DFT results

## a single Bi adatom at a close-packed step of Mo(110)
transition-state theory on PBEsol with r2SCAN+rVV10's prefactor results
remark: the same calculation in r2SCAN+rVV10 missed its lab check on barriers
hop frequency per pathway on the terrace at 25 °C: 2900 s⁻¹
hop frequency per pathway on the terrace at 100 °C: 160000 s⁻¹
hop frequency per pathway on the terrace at 250 °C: 1.6e+07 s⁻¹
hop frequency per pathway on the terrace at 400 °C: 2e+08 s⁻¹

## W/Ru(0001) (single adatom, B step, triangular microfacet)
transition-state theory on PBEsol results
remark: the same calculation in r2SCAN+rVV10 missed its lab check on barriers; the adatom is metastable, as it's lower once it enters or rearranges the surface
hop frequency per pathway on the terrace at 25 °C: 77 s⁻¹
hop frequency per pathway on the terrace at 100 °C: 9900 s⁻¹
hop frequency per pathway on the terrace at 250 °C: 2.5e+06 s⁻¹
hop frequency per pathway on the terrace at 400 °C: 5.4e+07 s⁻¹

## single adatom of Au at a step of type A (square microfacet) on Os(0001)
transition-state theory on PBEsol with r2SCAN+rVV10's prefactor results
remark: the same calculation in r2SCAN+rVV10 missed its lab check on barriers
hop frequency per pathway on the terrace at 25 °C: 3.4e+09 s⁻¹
hop frequency per pathway on the terrace at 100 °C: 1.1e+10 s⁻¹
hop frequency per pathway on the terrace at 250 °C: 3.9e+10 s⁻¹

## Au/Mg(0001) (single adatom, B step, triangular microfacet)
transition-state theory on RPBE with r2SCAN+rVV10's prefactor results
remark: the same calculation in r2SCAN+rVV10 missed its lab check on barriers; the adatom is metastable, as it's lower once it enters or rearranges the surface; only a scale, as the barrier is under 3 kT
hop frequency per pathway on the terrace at 25 °C: 1.5e+11 s⁻¹
hop frequency per pathway on the terrace at 100 °C: 2.4e+11 s⁻¹
hop frequency per pathway on the terrace at 250 °C: 4e+11 s⁻¹
hop frequency per pathway on the terrace at 400 °C: 5.3e+11 s⁻¹